With r2SCAN0, we obtain for ilmenite-type manganese titanate a formation enthalpy of -3.0 eV per atom. Experiment gives it a formation enthalpy of -1358.6 kJ/mol (pyrophanite, 298.15 K).
Calculations on BaCu2O2 in I41/amd with r2SCAN yield a formation enthalpy of -1.5 eV per atom.
With HSE06+D3, we obtain for SmAsTe in Pnma a formation enthalpy of -1.5 eV per atom.
With r2SCAN, we obtain for tetragonal ordered Mg0.5Hg0.5S in P-4m2 a formation enthalpy of -0.9 eV per atom.
Calculations on orthorhombic Zr2W3Si4 in Pnma with r2SCAN yield a formation enthalpy of -0.6 eV per atom.
Calculations on triclinic Ag8Al7O12(AsO4) in P1 with r2SCANh yield a formation enthalpy of -1.9 eV per atom.
With r2SCAN+rVV10, we obtain for KAg2NbSe4 in Ama2 a formation enthalpy of -0.7 eV per atom.
Calculations on MgTi4N5 in R-3m with r2SCAN yield a formation enthalpy of -1.8 eV per atom.
Calculations on monoclinic C2O2N2Br2 in P21/c with r2SCAN+rVV10 yield a formation enthalpy of -0.1 eV per atom.
With r2SCAN, we obtain for anhydrous carnotite (KUVO6) a formation enthalpy of -2.9 eV per atom.
With r2SCAN, we obtain for hexagonal Ho5Tl3 in P63/mcm a formation enthalpy of -0.4 eV per atom.
Calculations on Ba4As4Se11 in Pnnm with r2SCAN+rVV10 yield a formation enthalpy of -1.1 eV per atom.
Calculations on tetragonal Sr7PbBi2O2 in I4/mmm (no spin) with r2SCAN+rVV10 yield a formation enthalpy of -1.7 eV per atom.
Calculations on LiZnAsO4 in I-4 with r2SCAN+rVV10 yield a formation enthalpy of -1.8 eV per atom.
With r2SCAN, we obtain for rhombohedral V3Cr3Ge2 in R32 a formation enthalpy of -0.2 eV per atom.
Calculations on La4As3 in I-43d with r2SCAN yield a formation enthalpy of -1.5 eV per atom.
Calculations on body-centered cubic vanadium with r2SCAN yield a formation enthalpy of 0.0 eV per atom.
Calculations on tetragonal ScMn2Pt9 in P4/mmm with r2SCAN yield a formation enthalpy of -0.7 eV per atom.
Calculations on Ba6PtAu in P-31c with r2SCAN yield a formation enthalpy of -0.5 eV per atom.
With r2SCAN+rVV10, we obtain for triclinic TaVReS6 in P1 a formation enthalpy of -1.0 eV per atom.
Calculations on tetragonal KLi2PSe4 in I-42m with r2SCAN+rVV10 yield a formation enthalpy of -1.0 eV per atom.
Calculations on Cd15Be8NbO24 in P1 with r2SCAN yield a formation enthalpy of -1.8 eV per atom.
With PBEsol, we obtain for tetragonal Sm8Pd7TlSb16 in I-4m2 a formation enthalpy of -0.8 eV per atom.
Calculations on Ba2Zr3VF20 in P1 with r2SCAN yield a formation enthalpy of -3.9 eV per atom.